Simulation summary

Formula & Space group & System & Functional & Remark & Result & measured \\
\hline
MnWC2 & Amm2 & - & PBE & - & mean density of states in a window of roughly ±0.2 eV centred on EF 0.439 states/eV per atom; mean carrier speed at the Fermi energy 3.889 10⁵ m/s & - \\
CaIn2Si2 & P4mm & -1% biaxial strain in the (001) plane & PBEsol & doubtful & mean density of states in a window of roughly ±0.2 eV centred on EF 0.155 states/eV per atom & - \\
α-calcium metal & - & - & PBE & - & mean density of states in a window of roughly ±0.2 eV centred on EF 1.261 states/eV per atom; mean carrier speed at the Fermi energy 3.678 10⁵ m/s; polarization-averaged intraband plasma energy 4.237 eV; orientation-averaged ρλ product 12.01 10⁻¹⁶ Ω m² & - \\
HfPd2Si4Ta & Pm, monoclinic & biaxial ε∥ = +2%, (100) plane & PBEsol & - & mean density of states in a window of roughly ±0.2 eV centred on EF 0.306 states/eV per atom & - \\
Hf2S2SeTe & P3m1 & +2.4% biaxial strain in the (0001) plane & LDA & doubtful & mean density of states in a window of roughly ±0.2 eV centred on EF 0.360 states/eV per atom & - \\
BC2Tl2 & I4/mmm, tetragonal & - & PBEsol & - & mean density of states in a window of roughly ±0.2 eV centred on EF 0.280 states/eV per atom & - \\
CuO2Zn & Pmma, orthorhombic & - & rVV10 & - & mean density of states in a window of roughly ±0.2 eV centred on EF 0.365 states/eV per atom & - \\
CoPd & C2/m, monoclinic & biaxial ε∥ = -0.5%, (100) plane & PBE & - & mean density of states in a window of roughly ±0.2 eV centred on EF 1.158 states/eV per atom; mean carrier speed at the Fermi energy 2.678 10⁵ m/s; DOS spin polarization near EF -77.90 %; highest spin magnetic moment among all atomic sites 1.961 μB; strain energy Es 0.664 meV per atom; average in-plane stress (tensile positive) -1.748 GPa & unstrained CoPd (phase not stated): ordered moment 1.97 μB (for Co, neutron diffraction) \\
GaAl2NAs2 & P3m1 & - & PBE & - & mean density of states in a window of roughly ±0.2 eV centred on EF 0.076 states/eV per atom & - \\
CSi3 & R3m & +2.4% biaxial strain in the (0001) plane, other dimensions held & r2SCAN & - & mean density of states in a window of roughly ±0.2 eV centred on EF 0.141 states/eV per atom & - \\
Ag2LaNaZn2 & Cm, monoclinic & - & PBEsol & - & mean density of states in a window of roughly ±0.2 eV centred on EF 0.617 states/eV per atom & - \\
CoGeIrSi & P2_1, monoclinic & uniaxial strain ε = +0.75% along [100] & PBE & doubtful & mean density of states in a window of roughly ±0.2 eV centred on EF 0.265 states/eV per atom & - \\
Na5NiSO2 & P4/mmm & - & PBEsol & - & mean density of states in a window of roughly ±0.2 eV centred on EF 0.613 states/eV per atom; DOS spin polarization near EF -100 %; highest spin magnetic moment among all atomic sites 0.789 μB & - \\
In2Se4Sn & I-4m2, tetragonal & - & PBEsol & - & mean density of states in a window of roughly ±0.2 eV centred on EF 0.261 states/eV per atom & - \\
C2HfMo & R-3m, rhombohedral & - & r2SCAN & - & mean density of states in a window of roughly ±0.2 eV centred on EF 0.297 states/eV per atom; mean carrier speed at the Fermi energy 5.368 10⁵ m/s & - \\
MnN2Na4S & P4/mmm, tetragonal & pressure: 1.5 GPa & r2SCAN & - & mean density of states in a window of roughly ±0.2 eV centred on EF 0.235 states/eV per atom & - \\